First-principles data

crystal	case	theory	remark	result
BHOC(CH3)(CHC(CH3)(O)) surface species on Mo(111)	-	rev-vdW-DF2	-	longest O-C bond length within the adsorbate 1.46 Å; longest C-C bond length within the adsorbate 1.52 Å
BH2OC(CH3)(CHC(CH3)(O)) surface species on Ru(10-11)	-	rev-vdW-DF2	some starts fell apart, so it may be short-lived	longest O-C bond length within the adsorbate 1.46 Å; longest C-C bond length within the adsorbate 1.52 Å
Cu(hfac)(vtms) adsorbed on Al-terminated θ-CuAl2(001) precovered with 15.9 Al per nm²	1.83 nm² cell, hfac: hexafluoroacetylacetonate, vtms: vinyltrimethylsilane, SiC5H12	rev-vdW-DF2	the surface itself rearranges; a bond is so stretched that an adsorbate may be little more than its pieces; an adsorbed state may be short-lived; it may split as it lands	longest O-C bond length within the adsorbate 1.43 Å; longest C-F bond length within the adsorbate 1.37 Å
BHOC(CF3)(CHC(CF3)(O)) surface species on Rh(111)	-	rev-vdW-DF2	-	longest O-C bond length within the adsorbate 1.41 Å; longest C-C bond length within the adsorbate 1.53 Å; longest C-F bond length within the adsorbate 1.36 Å